Calculated properties

adlayer of MoCp on Mo(321), slab area 1.11 × 10⁻¹⁴ cm² per cell / RPBE//rev-vdW-DF2 (remark: not checked against measurements; at best metastable in rev-vdW-DF2; lies above a mixture of thinner and denser layers in rev-vdW-DF2) / mean formation energy per adsorbate (5.4 per nm², against Mo(s), CH4(g) and H2(g)) 7.64 eV